[GFN1-xTB (tight binding)] WMo2ReS8, free-standing 2D crystal: density of states within about 0.4 eV of the Fermi level = 0.251 states/eV per atom
[DFT-PBEsol] Cu6Ir3Pt (#187), lead-on-platinum substitution, 25% Pb doping: density of states within about 0.4 eV of the Fermi level = 0.772 states/eV per atom
[DFT-PBE] Si2CGe (#156), boron-on-carbon substitution (site 2 of 2), 25% B doping: density of states within about 0.4 eV of the Fermi level = 0.165 states/eV per atom
[DFT-PBE] Hf5CN4 (Immm): density of states within about 0.4 eV of the Fermi level = 0.269 states/eV per atom